Simulation summary

Compound, System, Method, Remark, Result
oxygen monovacancy in the near-interface region of HfO₂/SiO₂ on (001) Si₀.₇₅Ge₀.₂₅ under Si-matched in-plane strain, "0.7 Å into the amorphous SiO2 from interface 1, the upper (001) face of Si0.75Ge0.25 against SiO2, total charge 0, reaction: Si-Si + H2 → Si-H + H-Si", HISS + transition-state theory with a kT/h prefactor, one path at one site in one model; the reactants have a lower arrangement; not checked against measurements, "order of magnitude, log10(k/s⁻¹), of the forward rate with zero-point vibrational energy correction at 125 °C -3.1; order of magnitude, log10(k/s⁻¹), of the forward rate with zero-point vibrational energy correction at 400 °C 3.7"
"silicon dangling bond with two N neighbors and one O neighbor, near the interface between Si(001) and Si₂N₂O", "3.4 Å into the amorphous Si2N2O from interface 2, total charge 0, reaction: Si• + H2 → Si-H + H", r2SCAN + transition-state theory with a kT/h prefactor, "one path at one site in one model; the released atom ends up bonded, not free; not checked against measurements", "order of magnitude, log10(k/s⁻¹), of the forward rate with zero-point vibrational energy correction at 125 °C 4.5; order of magnitude, log10(k/s⁻¹), of the forward rate with zero-point vibrational energy correction at 400 °C 8.2"
"C DB (C3≡C•, central C on a top-layer Si site) near the SiO₂/4H-SiC interface (polar faces, model 4)", "0.9 Å into the 4H-SiC from interface 1, the Si face, (0001), of 4H-SiC against SiO2, total charge 0, reaction: C• + H2 → C-H + H", LC-ωPBE + transition-state theory with a kT/h prefactor, one path at one site in one model; the same calculation in HSE06 missed its lab check, "order of magnitude, log10(k/s⁻¹), of the forward rate with zero-point vibrational energy correction at 125 °C 6.6; order of magnitude, log10(k/s⁻¹), of the forward rate with zero-point vibrational energy correction at 400 °C 9.4; log10 k_−1 (k_−1 in s⁻¹, reverse step, ZPE-corrected) at 125 °C 10.1; log10 k_−1 (k_−1 in s⁻¹, reverse step, ZPE-corrected) at 400 °C 11.5"
"dangling bond on a germanium atom with two Ge and one O nearest neighbors, in the vicinity of the GeO₂/Ge(001) interface", "0.9 Å into the Ge from interface 1, total charge 0, reaction: Ge-H + H′2 → Ge-H′ + HH′", r2SCAN + transition-state theory with a kT/h prefactor, "one path at one site in one model; an end point may not be fully relaxed; more than one step, with one saddle converged; not checked against measurements", "order of magnitude, log10(k/s⁻¹), of the forward rate with zero-point vibrational energy correction at 125 °C -17.8; order of magnitude, log10(k/s⁻¹), of the forward rate with zero-point vibrational energy correction at 400 °C -5.0"
oxygen vacancy (V_O) close to the interface between amorphous Al₂O₃ and amorphous InGaZn₄O₇, "0.2 Å into the amorphous Al2O3 from interface 1, total charge +2, reaction: H in the O vacancy + H on a nearby anion → the vacancy + H2", HSE06 + transition-state theory with a kT/h prefactor, one path at one site in one model; not checked against measurements, "order of magnitude, log10(k/s⁻¹), of the forward rate with zero-point vibrational energy correction at 125 °C -6.1; order of magnitude, log10(k/s⁻¹), of the forward rate with zero-point vibrational energy correction at 400 °C 1.9; log10 k_−1 (k_−1 in s⁻¹, reverse step, ZPE-corrected) at 125 °C 9.7; log10 k_−1 (k_−1 in s⁻¹, reverse step, ZPE-corrected) at 400 °C 11.2"
"dangling bond on a silicon atom with two Si and one O nearest neighbors, in the vicinity of the SiO₂/Si(001) interface", "1.2 Å into the Si from interface 1, total charge -1, reaction: Si-H → H in one of that atom's back bonds", r2SCAN + transition-state theory with a kT/h prefactor, "one path at one site in one model; a carrier stays in the bands, so the reacting atoms have another charge; the same calculation in HSE06 missed its lab check", "order of magnitude, log10(k/s⁻¹), of the forward rate with zero-point vibrational energy correction at 125 °C -11.5; order of magnitude, log10(k/s⁻¹), of the forward rate with zero-point vibrational energy correction at 400 °C -1.3"
oxygen vacancy (V_O) close to the interface between amorphous SiO₂ and amorphous InGaZnO₄, "3.1 Å into the amorphous InGaZnO4 from interface 2, total charge +2, reaction: H in the O vacancy + H on a nearby anion → the vacancy + H2", HSE06 + transition-state theory with a kT/h prefactor, one path at one site in one model; the H2 is bound to the site; the reactants have a lower arrangement; not checked against measurements, "order of magnitude, log10(k/s⁻¹), of the forward rate with zero-point vibrational energy correction at 125 °C 0.0; order of magnitude, log10(k/s⁻¹), of the forward rate with zero-point vibrational energy correction at 400 °C 5.5"
an O vacancy near the interface of amorphous HfO2 on amorphous Al2O3, "0.9 Å into the amorphous Al2O3 from interface 1, total charge +1, reaction: H in the O vacancy → the vacancy + H on a nearby anion", HISS + transition-state theory with a kT/h prefactor, one path at one site in one model; not checked against measurements, "order of magnitude, log10(k/s⁻¹), of the forward rate with zero-point vibrational energy correction at 125 °C -29.0; order of magnitude, log10(k/s⁻¹), of the forward rate with zero-point vibrational energy correction at 400 °C -11.7"
"dangling bond on a silicon atom with two Si and one O nearest neighbors, in the vicinity of the HfO₂/Si(001) interface", "0.4 Å into the Si from interface 1, the upper (001) face of Si against HfO2, total charge 0, reaction: Si• + H2 → Si-H + H", RPBE + transition-state theory with a kT/h prefactor, "one path at one site in one model; the released atom ends up bonded, not free; the same calculation in HSE06 missed its lab check", "order of magnitude, log10(k/s⁻¹), of the forward rate with zero-point vibrational energy correction at 125 °C 4.1; order of magnitude, log10(k/s⁻¹), of the forward rate with zero-point vibrational energy correction at 400 °C 7.9"
a Si dangling bond (backed by three Si) near the interface of HfO2/SiO2 on Si(001), "0.6 Å into the Si from interface 4, the lower (001) face of Si against SiO2, total charge 0, reaction: Si• + HF → Si-F + H", HISS + transition-state theory with a kT/h prefactor, "one path at one site in one model; the released atom ends up bonded, not free; the reactants have a lower arrangement; not checked against measurements", "order of magnitude, log10(k/s⁻¹), of the forward rate with zero-point vibrational energy correction at 125 °C -4.7; order of magnitude, log10(k/s⁻¹), of the forward rate with zero-point vibrational energy correction at 400 °C 2.7"
oxygen vacancy (V_O) close to the interface between amorphous Al₂O₃ and amorphous In₃GaZn₂O₈, "5.1 Å into the amorphous Al2O3 from interface 2, total charge +2, reaction: H in the O vacancy + H on a nearby anion → the vacancy + H2", HISS + transition-state theory with a kT/h prefactor, one path at one site in one model; the H2 is bound to the site; an end point may not be fully relaxed; not checked against measurements, "order of magnitude, log10(k/s⁻¹), of the forward rate with zero-point vibrational energy correction at 125 °C 0.5; order of magnitude, log10(k/s⁻¹), of the forward rate with zero-point vibrational energy correction at 400 °C 5.8"
oxygen vacancy (V_O) close to the interface between amorphous HfO₂ and amorphous InGaZn₄O₇, "5.5 Å into the amorphous HfO2 from interface 2, total charge +2, reaction: H in the O vacancy + H on a nearby anion → the vacancy + H2", HSE06 + transition-state theory with a kT/h prefactor, "one path at one site in one model; the H2 is bound to the site; more than one step, with one saddle converged; the reactants have a lower arrangement; not checked against measurements", "order of magnitude, log10(k/s⁻¹), of the forward rate with zero-point vibrational energy correction at 125 °C -7.9; order of magnitude, log10(k/s⁻¹), of the forward rate with zero-point vibrational energy correction at 400 °C 0.9"
ordinary near-interface As–As bond in Al₂O₃/In₀.₅Ga₀.₅As(001) (As-terminated substrate), "1.2 Å into the In0.5Ga0.5As from interface 2, the lower As-terminated (001) face of In0.5Ga0.5As against Al2O3, total charge +1, reaction: among the atoms of As-H-As, a step that breaks As-As and As-H and forms As-As and O-H", HISS + transition-state theory with a kT/h prefactor, "one path at one site in one model; a more direct path may be much lower; more than one step, with one saddle converged; not checked against measurements", "order of magnitude, log10(k/s⁻¹), of the forward rate with zero-point vibrational energy correction at 125 °C -11.7; order of magnitude, log10(k/s⁻¹), of the forward rate with zero-point vibrational energy correction at 400 °C -1.4; log10 k_−1 (k_−1 in s⁻¹, reverse step, ZPE-corrected) at 125 °C 5.0; log10 k_−1 (k_−1 in s⁻¹, reverse step, ZPE-corrected) at 400 °C 8.5"
regular Si-Ge bond near the interface of SiO2 on Ge(001), "0.2 Å into the amorphous SiO2 from interface 2, total charge 0, reaction: Si-Ge + H2 → Si-H + H-Ge", RPBE + transition-state theory with a kT/h prefactor, one path at one site in one model; the reactants have a lower arrangement; not checked against measurements, "order of magnitude, log10(k/s⁻¹), of the forward rate with zero-point vibrational energy correction at 125 °C -13.1; order of magnitude, log10(k/s⁻¹), of the forward rate with zero-point vibrational energy correction at 400 °C -2.2"
a Ga dangling bond (backed by three N) near the interface of SiO2 on the polar faces of Al0.25Ga0.75N, "0.6 Å into the Al0.25Ga0.75N from interface 1, the metal face, (0001), of Al0.25Ga0.75N against SiO2, total charge 0, reaction: Ga• + H2 → Ga-H + H", RPBE + transition-state theory with a kT/h prefactor, "one path at one site in one model; the H2 is bound to the site; the released atom ends up bonded, not free; not checked against measurements", "order of magnitude, log10(k/s⁻¹), of the forward rate with zero-point vibrational energy correction at 125 °C -1.4; order of magnitude, log10(k/s⁻¹), of the forward rate with zero-point vibrational energy correction at 400 °C 4.7; log10 k_−1 (k_−1 in s⁻¹, reverse step, ZPE-corrected) at 125 °C 2.2; log10 k_−1 (k_−1 in s⁻¹, reverse step, ZPE-corrected) at 400 °C 6.8"
an O vacancy near the interface of amorphous HfO2 on amorphous InGa3Zn2O8, "2.6 Å into the amorphous InGa3Zn2O8 from interface 2, total charge +1, reaction: H in the O vacancy → the vacancy + H on a nearby anion", r2SCAN + transition-state theory with a kT/h prefactor, one path at one site in one model; not checked against measurements, "order of magnitude, log10(k/s⁻¹), of the forward rate with zero-point vibrational energy correction at 125 °C -5.3; order of magnitude, log10(k/s⁻¹), of the forward rate with zero-point vibrational energy correction at 400 °C 2.4"
regular O site near the interface between amorphous InGa₃Zn₂O₈ and amorphous Al₂O₃ on top of it, "1.6 Å into the amorphous InGa3Zn2O8 from interface 2, total charge +1, reaction: O-H → H on another O, sought towards the channel's middle", r2SCAN + transition-state theory with a kT/h prefactor, one path at one site in one model; not checked against measurements, "order of magnitude, log10(k/s⁻¹), of the forward rate with zero-point vibrational energy correction at 125 °C 7.3; order of magnitude, log10(k/s⁻¹), of the forward rate with zero-point vibrational energy correction at 400 °C 9.8"
"dangling bond on a silicon atom with two Si and one O nearest neighbors, in the vicinity of the Al₂O₃/Si(001) interface", "0.6 Å into the Si from interface 1, the upper (001) face of Si against Al2O3, total charge 0, reaction: Si-H + H2O → Si-OH + H2", RPBE + transition-state theory with a kT/h prefactor, one path at one site in one model; not checked against measurements, "order of magnitude, log10(k/s⁻¹), of the forward rate with zero-point vibrational energy correction at 125 °C -1.5; order of magnitude, log10(k/s⁻¹), of the forward rate with zero-point vibrational energy correction at 400 °C 4.6; log10 k_−1 (k_−1 in s⁻¹, reverse step, ZPE-corrected) at 125 °C -3.0; log10 k_−1 (k_−1 in s⁻¹, reverse step, ZPE-corrected) at 400 °C 3.8"
Ge•(Si₂Ge) dangling bond near the relaxed Si₀.₇₅Ge₀.₂₅(001)/SiO₂ boundary, "0.9 Å into the Si0.75Ge0.25 from interface 1, total charge +1, reaction: Ge-H + H on an anion → bare Ge + H2", HSE06 + transition-state theory with a kT/h prefactor, one path at one site in one model; the reactants have a lower arrangement; this method missed its lab check, "order of magnitude, log10(k/s⁻¹), of the forward rate with zero-point vibrational energy correction at 125 °C 10.4; order of magnitude, log10(k/s⁻¹), of the forward rate with zero-point vibrational energy correction at 400 °C 11.7"
"threefold-coordinated Si atom with one dangling bond and three N neighbours, near the interface between Si₃N₄ and the polar faces of GaN", "5.1 Å into the amorphous Si3N4 from interface 2, the N face, (000-1), of GaN against Si3N4, total charge 0, reaction: Si-H + H′2 → Si-H′ + HH′", r2SCAN + transition-state theory with a kT/h prefactor, one path at one site in one model; a route with other bond changes is lower; not checked against measurements, "order of magnitude, log10(k/s⁻¹), of the forward rate with zero-point vibrational energy correction at 125 °C -20.1; order of magnitude, log10(k/s⁻¹), of the forward rate with zero-point vibrational energy correction at 400 °C -6.4; log10 k_−1 (k_−1 in s⁻¹, reverse step, ZPE-corrected) at 125 °C -20.1; log10 k_−1 (k_−1 in s⁻¹, reverse step, ZPE-corrected) at 400 °C -6.4"
oxygen vacancy (V_O) close to the interface between amorphous Al₂O₃ and amorphous InGaZnO₄, "1.6 Å into the amorphous InGaZnO4 from interface 2, total charge 0, reaction: the O vacancy + H2 → 2 H on its cations", HSE06 + transition-state theory with a kT/h prefactor, one path at one site in one model; not checked against measurements, "order of magnitude, log10(k/s⁻¹), of the forward rate with zero-point vibrational energy correction at 125 °C -2.5; order of magnitude, log10(k/s⁻¹), of the forward rate with zero-point vibrational energy correction at 400 °C 4.0; log10 k_−1 (k_−1 in s⁻¹, reverse step, ZPE-corrected) at 125 °C 1.5; log10 k_−1 (k_−1 in s⁻¹, reverse step, ZPE-corrected) at 400 °C 6.4"
"threefold-coordinated Ga atom with one dangling bond and three N neighbours, near the interface between Si₃N₄ and the polar faces of Al₀.₂₅Ga₀.₇₅N", "0.6 Å into the Al0.25Ga0.75N from interface 1, the metal face, (0001), of Al0.25Ga0.75N against Si3N4, total charge 0, reaction: among the atoms of Ga• + HF, a step that breaks Al-H and N-H and forms H-H", RPBE + transition-state theory with a kT/h prefactor, "one path at one site in one model; a more direct path may be much lower; a carrier stays in the bands, so the reacting atoms have another charge; not checked against measurements", "order of magnitude, log10(k/s⁻¹), of the forward rate with zero-point vibrational energy correction at 125 °C 3.8; order of magnitude, log10(k/s⁻¹), of the forward rate with zero-point vibrational energy correction at 400 °C 7.7"
an O dangling bond (backed by three Hf) near the interface of amorphous HfO2 on monolayer WS2, "1.4 Å into the amorphous HfO2 from interface 2, total charge 0, reaction: O-H + H′2 → O-H′ + HH′", HSE06+D3(BJ) + transition-state theory with a kT/h prefactor, one path at one site in one model; not checked against measurements, "order of magnitude, log10(k/s⁻¹), of the forward rate with zero-point vibrational energy correction at 125 °C 0.7; order of magnitude, log10(k/s⁻¹), of the forward rate with zero-point vibrational energy correction at 400 °C 5.9; log10 k_−1 (k_−1 in s⁻¹, reverse step, ZPE-corrected) at 125 °C 0.7; log10 k_−1 (k_−1 in s⁻¹, reverse step, ZPE-corrected) at 400 °C 5.9"
a regular Si-O bond near the interface of Si4O5N2 on Si(001), "0.7 Å into the Si from interface 1, total charge 0, reaction: Si-O + HF → Si-F + H-O", r2SCAN+rVV10 + transition-state theory with a kT/h prefactor, one path at one site in one model; not checked against measurements, "order of magnitude, log10(k/s⁻¹), of the forward rate with zero-point vibrational energy correction at 125 °C 8.8; order of magnitude, log10(k/s⁻¹), of the forward rate with zero-point vibrational energy correction at 400 °C 10.7; log10 k_−1 (k_−1 in s⁻¹, reverse step, ZPE-corrected) at 125 °C -3.3; log10 k_−1 (k_−1 in s⁻¹, reverse step, ZPE-corrected) at 400 °C 3.5"